Calculations on H substituting for O (site 3 of 4) in CaAl2O4 in P21/m (12.5% H) with vdW-DF-cx (remark: doubtful) yield a calculated HOMO-LUMO gap of 0.139 eV.
With SOGGA11-X, we obtain for a neutral O vacancy (site 4 of 7) in H2Ti6O13 in C2/m (42-atom cell) a calculated HOMO-LUMO gap of 3.397 eV, a total spin moment ms of the cell of 2 μB and a highest spin moment of any atom of 0.823 μB.
With r2SCAN0, we obtain for a neutral H_i center in MgSe7Zn6 in R3m (42-atom cell) a calculated HOMO-LUMO gap of 0.000 eV.
Calculations on a neutral Vac_F center in F6InMnV in P312 (27-atom cell) with PBE0 yield a calculated HOMO-LUMO gap of 0.891 eV, a total spin moment ms of the cell of 22 μB and a highest spin moment of any atom of 4.440 μB.
With HSE06, we obtain for a neutral P_i center in Al3AsPSb in C222_1 (24-atom cell) a calculated HOMO-LUMO gap of 0.000 eV.
Calculations on S substituting for O in Sr4Bi2O in P21/m (1 in 4) with sX-LDA yield a calculated HOMO-LUMO gap of 0.086 eV.
With r2SCAN, we obtain for a neutral Vac_P center in CrF2O8P2V in P-1 (28-atom cell) a calculated HOMO-LUMO gap of 0.423 eV.
With rev-vdW-DF2, we obtain for TiSi2-type Al2Ru a calculated HOMO-LUMO gap of 0.117 eV.
With HSE06, we obtain for a Ti_Sc center in B2 CoSc (1 in 16) (remark: doubtful: the moment doesn't fit the electron count, so bands are partly filled on this k-mesh) a calculated HOMO-LUMO gap of 0.000 eV, a total spin moment ms of the cell of 4.753 μB and a highest spin moment of any atom of 1.461 μB.
With SCAN, we obtain for a Ge_Si center in Ra2Si in Fm-3m (1 in 8) a calculated HOMO-LUMO gap of 0.017 eV.
With HSE06, we obtain for As substituting for Bi in Bi2Sb2Te3 in R-3m (1 in 8) a calculated HOMO-LUMO gap of 0.000 eV.
With LDA, we obtain for Si substituting for S (site 4 of 5) in ZnS in Cm (1 in 20) a calculated HOMO-LUMO gap of 0.000 eV.
With PBEsol, we obtain for a neutral Sn_i center in Si2Sn in P2/m (24-atom cell) a calculated HOMO-LUMO gap of 0.000 eV.
With r2SCAN, we obtain for a neutral V_Si center (site 4 of 5) in Si5Sn7 in Pm (24-atom cell) a calculated HOMO-LUMO gap of 0.000 eV.
With SOGGA, we obtain for an Ag_Pb center (site 3 of 4) in Pb4S7Sn3 in C2 (1 in 8) a calculated HOMO-LUMO gap of 0.000 eV.
With DD-r2SCANH, we obtain for a Cr_Si center in beta-silicon nitride (1 in 12) a calculated HOMO-LUMO gap of 3.527 eV, a total spin moment ms of the cell of 2 μB and a highest spin moment of any atom of 1.975 μB.